compound	space group	case	method	result
InNbMoO7	P-3	-	r²SCAN+rVV10	shear modulus 35 GPa; Young's modulus 90 GPa
Mg3CdZn2As4	P42mc	start: r²SCAN, carriers: electrons	G₀W₀@r²SCAN, with spin-orbit coupling where it matters, averaged at 300 K, over all directions	mean electron mass by G0W0 0.09 mₑ
TiAs2O5	P21	-	HSE06	volume 19.6 Å³/atom
Sr5Te2S3	P-3m1	-	r²SCAN+rVV10	energy of formation -2.25 eV/atom
K8Ba7Nb8TeS32	P1	-	r2SCAN	bulk modulus 22 GPa
LiScSi	F-43m	-	r2SCAN	shear modulus 32 GPa; Young's modulus 82 GPa
Ta4AsS	P4mm	-	r2SCAN	net moment 0.00 μB/atom
La3CTe	Pm-3m	(100) surface	r²SCAN+rVV10	surface energy 0.57 J/m2
Nb2Mo2O11	P21212	copper at an interstitial site	r2SCAN	change of the cell's net moment with one Cu atom added 0.00 μB
CaHg2Cd2O4(OH)F	C2/m	-	r²SCAN+rVV10	density 7.45 g/cm³; energy above competing phases 33 meV/atom; cohesive energy 3.51 eV/atom
Ba12Cu10Zr11O39(001) surface	P-42m	terminated at a different atomic plane	r2SCAN	surface energy 1.17 J/m2
MnFeCo2	Fm-3m	-	r2SCAN	root-mean-square Fermi velocity 3.26 10⁵ m/s; plasma frequency along a 3.22 eV; plasma frequency along b 3.22 eV; plasma frequency along c 3.22 eV